Crystal; System; Method; Remark; ΔEa,app (covered − clean), with gas-phase reference states [eV]
reaction Ru(Me-amd)2(CO)2* → Ru(CH3NC(CH3)NCH2)(Me-amd)(CO)2* + H* on Ru(0001) precovered with 13.2 Al per nm²; 1.59 nm² cell, Me-amd: N,N'-dimethylacetamidinate; optB88-vdW//rev-vdW-DF2; "the same calculation in rev-vdW-DF2 missed its lab check on clean surfaces' barriers; the barrier may be too high, as the path starts above the reactants' lowest state; the surface itself rearranges; the layer rearranges into a higher form than its reference, and a lower one may exist; the search may have missed a lower arrangement of the layer; the clean surface was searched harder than the layer; it binds differently on the clean surface"; 4.27
reaction IrF2* + H* → IrF* + HF* on Si-terminated IrSi(011) (axes b < a < c) precovered with 10.2 F per nm²; 1.57 nm² cell; r²SCAN+rVV10//rev-vdW-DF2; "the same calculation in rev-vdW-DF2 missed its lab check on clean surfaces' barriers; the layer has a lower arrangement that the search missed; the surface itself rearranges; the search may have missed a lower arrangement of the layer; may include a further rebuilding of the surface; the clean surface's value is doubtful; the top lies below the separated reactants or products"; 0.92
reaction Al(N(CH3)2)3* → Al(N(CH3)2)2* + N(CH3)2* on Al-terminated RuAl(100) precovered with 16.1 O per nm²; 1.61 nm² cell; RPBE//rev-vdW-DF2; "the surface itself rearranges; counts from the reactant's rearranged layer; the top may be too high, as its layer is in a higher form than the reactant's; may include a further rebuilding of the surface; only an estimate, as no saddle converged"; 0.48
dissociation of adsorbed Si3H8 into SiH3SiH2SiH2* and H* on Si-terminated MoSi2(112) (tetragonal phase) bearing 1.8 C6H6 per nm²; 1.65 nm² cell; optB88-vdW//rev-vdW-DF2; "the same calculation in rev-vdW-DF2 missed its lab check on clean surfaces' barriers; the clean surface's cell may differ in width"; 0.25
reaction AlH(CH3)2* → Al(CH3)2* + H* on Al/Sc-terminated Al3Sc(111) precovered with 2.5 (MeCp) per nm²; 2.03 nm² cell; rev-vdW-DF2; "this method missed its lab check on clean surfaces' barriers; the surface itself rearranges; the layer rearranges into a higher form than its reference, and a lower one may exist; may include a further rebuilding of the surface; the clean surface was searched harder than the layer; the clean surface's cell may differ in width"; 0.67
the reaction Ni(iPr-amd)2* → Ni(CH3CH(CH2)NC(CH3)NCH(CH3)CH3)(iPr-amd)* + H* on Al/Ni-terminated NiAl(110) precovered with 8.5 H per nm²; 1.64 nm² cell, iPr-amd: N,N'-diisopropylacetamidinate; RPBE//rev-vdW-DF2; "the barrier may be too low, as DFT didn't follow the whole path; the clean surface was searched harder than the layer"; 0.84
reaction Rh(acac)(cod)* → Rh(acac)* + cod* on Rh(111) precovered with 0.6 acac per nm²; 1.57 nm² cell, acac: acetylacetonate, cod: 1,5-cyclooctadiene; RPBE//rev-vdW-DF2; "the clean surface's value is doubtful; DFT didn't follow the whole path"; -0.06
CH3CH2I* → C2H5* + I* step on Mo(110) with a PhCH3 precoverage of 1.1 nm⁻²; 1.75 nm² cell; optB88-vdW//rev-vdW-DF2; "the same calculation in rev-vdW-DF2 missed its lab check on clean surfaces' barriers; the clean surface's cell may differ in width; further bonds break past the saddle"; -0.06
dissociation of adsorbed H2 into 2 adsorbed H on Si-terminated tetragonal WSi2(112) precovered with Cl at 9.6 atoms/nm²; 1.24 nm² cell; r²SCAN+rVV10//rev-vdW-DF2; "the same calculation in rev-vdW-DF2 missed its lab check on clean surfaces' barriers; the barrier may be far too high, as the path may not begin at the reactant's lowest pose; the saddle has no imaginary mode on a rigid slab; the surface itself rearranges; counts from the reactant's rearranged layer; the search may have missed a lower arrangement of the layer; may include a further rebuilding of the surface; DFT didn't follow the whole path; it binds differently on the clean surface"; 0.00
reaction Mo(CH3NCH2)(N(CH3)2)* → Mo(N(CH3)2)* + CH3NCH2* on Si-terminated Mo3Si(110) precovered with 14.8 Si per nm²; 1.35 nm² cell; RPBE//rev-vdW-DF2; "the layer has a lower arrangement that the search missed; the saddle has no imaginary mode on a rigid slab"; -0.22
reaction Co(CH3CH(CH2)NC(CH3)NCH(CH3)CH3)* → Co* + CH3CH(CH2)NC(CH3)NCH(CH3)CH3* on Co/Si-terminated CoSi(100) precovered with 15.4 Si per nm²; 1.56 nm² cell; r²SCAN+rVV10//rev-vdW-DF2; "the same calculation in rev-vdW-DF2 missed its lab check on clean surfaces' barriers; the surface itself rearranges; the layer is metastable; the slab's lower magnetic state isn't used; it binds differently on the clean surface; the clean surface's cell may differ in width"; -0.84
reaction Ni(CH2CHCH2)(Cp)* → Ni(CH2CCH2)(Cp)* + H* on Ni-terminated δ-Ni2Si(100) (axes b < a < c) precovered with 5.7 CH3 per nm²; 1.05 nm² cell; rev-vdW-DF2; "this method missed its lab check on clean surfaces' barriers; the layer rearranges into a higher form than its reference, and a lower one may exist; it binds differently on the clean surface"; 1.93